Calculated properties

Calculations on half-Heusler yttrium platinum antimonide (element: Y) with an NMR calculation (GIPAW in PBEsol) yield a largest span of ⁸⁹Y's shielding of 0 ppm.